| Crystal | Space group | Case | Method | Result | lab value |
|---|---|---|---|---|---|
| Y2BiO2 | I4/mmm | +2.4% biaxial strain in the (100) plane, other dimensions held | DFT-HSE06 | lowest Γ-point phonon frequency excluding acoustic modes (imaginary reported as negative) 46.63 cm^-1 | - |
| monoclinic ordered In0.5Ga0.25Al0.25As0.75P0.25 | Cm | (001) plane strained biaxially by +1% | DFT-PBEsol | lowest Γ-point phonon frequency excluding acoustic modes (imaginary reported as negative) 50.25 cm^-1 | - |
| CaIn2TiO6 | R3 | at 6 GPa | DFT-r2SCAN | lowest Γ-point phonon frequency excluding acoustic modes (imaginary reported as negative) 135.0 cm^-1; ε∞ (isotropic average) 4.511; directionally averaged long-wavelength refractive index 2.124; birefringence (ne − no) -0.084 | - |
| hexagonal LaPtAs | P-6m2 | - | DFT-PBEsol | lowest Γ-point phonon frequency excluding acoustic modes (imaginary reported as negative) -31.28 cm^-1 | - |
| monoclinic barium triselenide (BaSe3) | C2/m | - | DFT (LDA) | lowest Γ-point phonon frequency excluding acoustic modes (imaginary reported as negative) -125.5 cm^-1 | - |
| tetragonal LaTiPd2 | P4/mmm | - | MACE-MPA-0 (machine-learned potential) | lowest Γ-point phonon frequency excluding acoustic modes (imaginary reported as negative) 65.84 cm^-1 | - |
| chalcopyrite lithium selenoindate | I-42d | - | r2SCAN+D4 | lowest Γ-point phonon frequency excluding acoustic modes (imaginary reported as negative) 64.20 cm^-1; ε∞ (isotropic average) 5.358; directionally averaged long-wavelength refractive index 2.315; birefringence (ne − no) 0.072 | LiInSe2 (Pna21): refractive index 2.2015 (single crystal, at 10000 nm, least principal value, as-grown crystal, n_X) |
| ε-diindium trisulfide | - | (11-20) plane strained biaxially by -2% | MACE-MPA-0 (machine-learned potential) | lowest Γ-point phonon frequency excluding acoustic modes (imaginary reported as negative) 59.94 cm^-1 | - |
| tetragonal Ag5Al | P4/mmm | - | PET-MAD-S 1.6 (machine-learned potential) | lowest Γ-point phonon frequency excluding acoustic modes (imaginary reported as negative) 59.68 cm^-1 | - |
| monoclinic Sc2SnSiO7 | Cm | lattice fixed to that of Sc2SnGeO7 | DFT-PBEsol | lowest Γ-point phonon frequency excluding acoustic modes (imaginary reported as negative) 72.16 cm^-1; ε∞ (isotropic average) 3.783; directionally averaged long-wavelength refractive index 1.945 | - |
| rhombohedral Cu5Ge | R32 | (0001) plane strained biaxially by +2.4% | DFT-r2SCAN | lowest Γ-point phonon frequency excluding acoustic modes (imaginary reported as negative) 106.7 cm^-1 | - |
| trigonal Pb2SnSe2Te | P-3m1 | under biaxial strain of +4.5% in the (10-10) plane, other dimensions fixed | SevenNet-0 (machine-learned potential) | lowest Γ-point phonon frequency excluding acoustic modes (imaginary reported as negative) -64.95 cm^-1 | - |